{"compound": "FeCoPd2Ni5", "space_group": "#8", "method": "PBEsol", "energy of mixing from Co2Pd2Ni5 and Fe2Pd2Ni5 in the C2/m structure [meV/atom]": -2.045, "Poisson's ratio (Hill average)": 0.311, "longitudinal speed of sound in a polycrystal [km/s]": 5.853, "transverse speed of sound in a polycrystal [km/s]": 3.066, "elastic Debye temperature [K]": 452.1}